PBEsol run on Y6CN2O3 (C2/m) finished: volume = 14 Å³/atom
MACE-MPA-0 (machine-learned potential) run on Fe5SiAs (P4/mmm) (remark: doubtful: it relaxed to a cell whose proportions differ from the given one's by over 8%) finished: energy of formation = -0.1 eV/atom